According to HSE06 on r2SCAN+rVV10 geometries, a free-standing (101) film of 3 cation layers cut from tetragonal (P42/nmc) HfO2 (indexed on a 3.6 × 3.6 × 5.2 Å cell, with 4 H2O taken up on each face per 45 Å² cell) (remark: not checked against measurements; it may have no barrier to the lower form; only metastable) has an energy with respect to the bulk monoclinic (P21/c) phase and isolated H2O at 0 K of 65.8 meV per cation.

According to r2SCAN+rVV10, a free-standing (011) slab of monoclinic (P21/c) Hf0.5Zr0.5O2 with 8 cation layers (alternating Hf and Zr planes, 5 H2O adsorbed per 38 Å² cell on each surface) (remark: not checked against measurements) has an energy with respect to the bulk monoclinic (P21/c) phase and isolated H2O at 0 K of -247.5 meV per cation.